Li1 Sb2 (space group Fm-3m, No. 225) / r2SCAN+rVV10 / spin polarization of the current (negative for minority spin): 0.00 % / Fermi velocity (RMS average): 15.50 10⁵ m/s / smallest unscreened plasma frequency for any polarisation direction: 10.03 eV / resistivity scaling figure of merit ρ0 × λ: 7.6 10⁻¹⁶ Ω m² / (ρλ)_min (best transport axis): 7.6 10⁻¹⁶ Ω m² / resistivity–mean free path product along the least favorable axis: 7.6 10⁻¹⁶ Ω m²
In4 S2 Se3 (space group C2/m, No. 12) / r2SCAN+rVV10 / spin polarization of the current (negative for minority spin): 0.00 % / Fermi velocity (RMS average): 7.65 10⁵ m/s / smallest unscreened plasma frequency for any polarisation direction: 2.45 eV / resistivity scaling figure of merit ρ0 × λ: 28.4 10⁻¹⁶ Ω m² / (ρλ)_min (best transport axis): 18.4 10⁻¹⁶ Ω m² / resistivity–mean free path product along the least favorable axis: 60.2 10⁻¹⁶ Ω m²
Pd1 Sb1 Zr1 (space group Pnma, No. 62) / r²SCAN / spin polarization of the current (negative for minority spin): 0.00 % / smallest unscreened plasma frequency for any polarisation direction: 2.00 eV / maximum plasma frequency over all directions: 2.87 eV / resistivity scaling figure of merit ρ0 × λ: 28.4 10⁻¹⁶ Ω m² / (ρλ)_min (best transport axis): 21.6 10⁻¹⁶ Ω m² / resistivity–mean free path product along the least favorable axis: 40.1 10⁻¹⁶ Ω m²
Hf1 K1 O6 Sr1 W1 (space group F-43m, No. 216) / r2SCAN+rVV10 / spin polarization of the current (negative for minority spin): 0.00 % / Fermi velocity (RMS average): 5.43 10⁵ m/s / smallest unscreened plasma frequency for any polarisation direction: 3.57 eV / resistivity scaling figure of merit ρ0 × λ: 20.9 10⁻¹⁶ Ω m² / (ρλ)_min (best transport axis): 20.9 10⁻¹⁶ Ω m² / resistivity–mean free path product along the least favorable axis: 20.9 10⁻¹⁶ Ω m²
Hg1 Ho1 Sc1 (space group Pnma, No. 62) / r²SCAN / spin polarization of the current (negative for minority spin): 0.00 % / smallest unscreened plasma frequency for any polarisation direction: 1.49 eV / maximum plasma frequency over all directions: 1.53 eV / resistivity scaling figure of merit ρ0 × λ: 62.9 10⁻¹⁶ Ω m² / (ρλ)_min (best transport axis): 57.6 10⁻¹⁶ Ω m² / resistivity–mean free path product along the least favorable axis: 71.2 10⁻¹⁶ Ω m²
Ba2 O6 Ta1 Zn1 (space group Fm-3m, No. 225) / r2SCAN+rVV10 / spin polarization of the current (negative for minority spin): -98 % / Fermi velocity (RMS average): 2.40 10⁵ m/s / smallest unscreened plasma frequency for any polarisation direction: 2.35 eV / resistivity scaling figure of merit ρ0 × λ: 25.6 10⁻¹⁶ Ω m² / (ρλ)_min (best transport axis): 25.6 10⁻¹⁶ Ω m² / resistivity–mean free path product along the least favorable axis: 25.6 10⁻¹⁶ Ω m²
NaCaIn4N4 (space group P2/m) / r2SCAN+rVV10 / spin polarization of the current (negative for minority spin): 0.00 % / Fermi velocity (RMS average): 1.17 10⁵ m/s / smallest unscreened plasma frequency for any polarisation direction: 0.64 eV / resistivity scaling figure of merit ρ0 × λ: 85.1 10⁻¹⁶ Ω m² / (ρλ)_min (best transport axis): 51.7 10⁻¹⁶ Ω m² / resistivity–mean free path product along the least favorable axis: 159.3 10⁻¹⁶ Ω m²
L12 Cu3Al (space group Pm-3m) / r²SCAN / spin polarization of the current (negative for minority spin): 0.00 % / smallest unscreened plasma frequency for any polarisation direction: 9.27 eV / maximum plasma frequency over all directions: 9.27 eV / resistivity scaling figure of merit ρ0 × λ: 6.9 10⁻¹⁶ Ω m² / (ρλ)_min (best transport axis): 6.9 10⁻¹⁶ Ω m² / resistivity–mean free path product along the least favorable axis: 6.9 10⁻¹⁶ Ω m²
Sc3Pt4Zn (space group P4/mmm) / r²SCAN / spin polarization of the current (negative for minority spin): 0.00 % / smallest unscreened plasma frequency for any polarisation direction: 2.74 eV / maximum plasma frequency over all directions: 6.58 eV / resistivity scaling figure of merit ρ0 × λ: 11.7 10⁻¹⁶ Ω m² / (ρλ)_min (best transport axis): 8.5 10⁻¹⁶ Ω m² / resistivity–mean free path product along the least favorable axis: 49.0 10⁻¹⁶ Ω m²
Al1 Ga2 Ni2 (space group P-3m1, No. 164) / r²SCAN / spin polarization of the current (negative for minority spin): 0.00 % / smallest unscreened plasma frequency for any polarisation direction: 4.96 eV / maximum plasma frequency over all directions: 5.81 eV / resistivity scaling figure of merit ρ0 × λ: 13.6 10⁻¹⁶ Ω m² / (ρλ)_min (best transport axis): 12.4 10⁻¹⁶ Ω m² / resistivity–mean free path product along the least favorable axis: 16.7 10⁻¹⁶ Ω m²
Y3Se4 (space group Pm-3m) / r2SCAN+rVV10 / spin polarization of the current (negative for minority spin): 0.00 % / Fermi velocity (RMS average): 8.11 10⁵ m/s / smallest unscreened plasma frequency for any polarisation direction: 3.73 eV / resistivity scaling figure of merit ρ0 × λ: 28.8 10⁻¹⁶ Ω m² / (ρλ)_min (best transport axis): 28.8 10⁻¹⁶ Ω m² / resistivity–mean free path product along the least favorable axis: 28.8 10⁻¹⁶ Ω m²
Bi1 Lu1 Se2 (space group R-3m, No. 166) / r2SCAN+rVV10 / spin polarization of the current (negative for minority spin): 0.00 % / Fermi velocity (RMS average): 10.06 10⁵ m/s / smallest unscreened plasma frequency for any polarisation direction: 0.62 eV / resistivity scaling figure of merit ρ0 × λ: 33.8 10⁻¹⁶ Ω m² / (ρλ)_min (best transport axis): 22.7 10⁻¹⁶ Ω m² / a-axis plasma energy ħω_p: 4.67 eV
AgZn3 (space group P-4m2) / r²SCAN / spin polarization of the current (negative for minority spin): 0.00 % / smallest unscreened plasma frequency for any polarisation direction: 5.14 eV / maximum plasma frequency over all directions: 5.85 eV / resistivity scaling figure of merit ρ0 × λ: 21.9 10⁻¹⁶ Ω m² / (ρλ)_min (best transport axis): 19.2 10⁻¹⁶ Ω m² / resistivity–mean free path product along the least favorable axis: 23.5 10⁻¹⁶ Ω m²
Au1 Ge1 (space group Cmmm, No. 65) / r²SCAN / spin polarization of the current (negative for minority spin): 0.00 % / smallest unscreened plasma frequency for any polarisation direction: 0.88 eV / maximum plasma frequency over all directions: 4.50 eV / resistivity scaling figure of merit ρ0 × λ: 35.0 10⁻¹⁶ Ω m² / (ρλ)_min (best transport axis): 19.9 10⁻¹⁶ Ω m² / resistivity–mean free path product along the least favorable axis: 346.5 10⁻¹⁶ Ω m²
Bi2 Hg2 Tl1 (space group I4/mmm, No. 139) / r2SCAN+rVV10 / spin polarization of the current (negative for minority spin): 0.00 % / Fermi velocity (RMS average): 9.55 10⁵ m/s / smallest unscreened plasma frequency for any polarisation direction: 3.83 eV / resistivity scaling figure of merit ρ0 × λ: 13.5 10⁻¹⁶ Ω m² / (ρλ)_min (best transport axis): 10.7 10⁻¹⁶ Ω m² / resistivity–mean free path product along the least favorable axis: 29.1 10⁻¹⁶ Ω m²
Cu1 Nd1 Sb2 (space group P4/nmm, No. 129) / r²SCAN / spin polarization of the current (negative for minority spin): 0.00 % / smallest unscreened plasma frequency for any polarisation direction: 1.83 eV / maximum plasma frequency over all directions: 5.83 eV / resistivity scaling figure of merit ρ0 × λ: 20.7 10⁻¹⁶ Ω m² / (ρλ)_min (best transport axis): 15.0 10⁻¹⁶ Ω m² / resistivity–mean free path product along the least favorable axis: 85.9 10⁻¹⁶ Ω m²
Sc1 Te1 (space group P-6m2, No. 187) / r2SCAN+rVV10 / spin polarization of the current (negative for minority spin): -5 % / Fermi velocity (RMS average): 3.98 10⁵ m/s / smallest unscreened plasma frequency for any polarisation direction: 2.21 eV / resistivity scaling figure of merit ρ0 × λ: 38.8 10⁻¹⁶ Ω m² / (ρλ)_min (best transport axis): 34.1 10⁻¹⁶ Ω m² / resistivity–mean free path product along the least favorable axis: 41.6 10⁻¹⁶ Ω m²
AgSe (space group F-43m) / r²SCAN / spin polarization of the current (negative for minority spin): 0.00 % / smallest unscreened plasma frequency for any polarisation direction: 5.17 eV / maximum plasma frequency over all directions: 5.17 eV / resistivity scaling figure of merit ρ0 × λ: 10.3 10⁻¹⁶ Ω m² / (ρλ)_min (best transport axis): 10.3 10⁻¹⁶ Ω m² / resistivity–mean free path product along the least favorable axis: 10.3 10⁻¹⁶ Ω m²
Ba1 Cs1 Na4 (space group F-43m, No. 216) / r²SCAN / spin polarization of the current (negative for minority spin): 0.00 % / smallest unscreened plasma frequency for any polarisation direction: 1.70 eV / maximum plasma frequency over all directions: 1.70 eV / resistivity scaling figure of merit ρ0 × λ: 61.0 10⁻¹⁶ Ω m² / (ρλ)_min (best transport axis): 61.0 10⁻¹⁶ Ω m² / resistivity–mean free path product along the least favorable axis: 61.0 10⁻¹⁶ Ω m²
Zr2TiPd (space group Cmcm) / r²SCAN / spin polarization of the current (negative for minority spin): 0.00 % / smallest unscreened plasma frequency for any polarisation direction: 2.15 eV / maximum plasma frequency over all directions: 2.41 eV / resistivity scaling figure of merit ρ0 × λ: 23.5 10⁻¹⁶ Ω m² / (ρλ)_min (best transport axis): 19.9 10⁻¹⁶ Ω m² / resistivity–mean free path product along the least favorable axis: 26.1 10⁻¹⁶ Ω m²
In3 Ti5 (space group P6₃/mcm, No. 193) / r²SCAN / spin polarization of the current (negative for minority spin): -7 % / smallest unscreened plasma frequency for any polarisation direction: 0.81 eV / maximum plasma frequency over all directions: 1.71 eV / resistivity scaling figure of merit ρ0 × λ: 56.9 10⁻¹⁶ Ω m² / (ρλ)_min (best transport axis): 29.1 10⁻¹⁶ Ω m² / resistivity–mean free path product along the least favorable axis: 108.8 10⁻¹⁶ Ω m²
S33 Tm26 (space group Cm, No. 8) / r²SCAN / spin polarization of the current (negative for minority spin): 0.00 % / smallest unscreened plasma frequency for any polarisation direction: 0.47 eV / maximum plasma frequency over all directions: 2.99 eV / resistivity scaling figure of merit ρ0 × λ: 37.9 10⁻¹⁶ Ω m² / (ρλ)_min (best transport axis): 25.2 10⁻¹⁶ Ω m² / resistivity–mean free path product along the least favorable axis: 659.4 10⁻¹⁶ Ω m²
Os1 W1 (space group Pmma, No. 51) / r²SCAN / spin polarization of the current (negative for minority spin): 0.00 % / smallest unscreened plasma frequency for any polarisation direction: 6.03 eV / maximum plasma frequency over all directions: 6.73 eV / resistivity scaling figure of merit ρ0 × λ: 6.6 10⁻¹⁶ Ω m² / (ρλ)_min (best transport axis): 6.1 10⁻¹⁶ Ω m² / resistivity–mean free path product along the least favorable axis: 7.3 10⁻¹⁶ Ω m²
F3 O3 Sb2 (space group Amm2, No. 38) / r2SCAN+rVV10 / spin polarization of the current (negative for minority spin): 0.00 % / Fermi velocity (RMS average): 6.69 10⁵ m/s / smallest unscreened plasma frequency for any polarisation direction: 2.16 eV / resistivity scaling figure of merit ρ0 × λ: 39.8 10⁻¹⁶ Ω m² / (ρλ)_min (best transport axis): 25.8 10⁻¹⁶ Ω m² / resistivity–mean free path product along the least favorable axis: 69.0 10⁻¹⁶ Ω m²